r2SCAN+rVV10 run on tetragonal Cu₂CdSiSe₄ [I4̄2m, #121] finished: ΔH_f = -0.5 eV/atom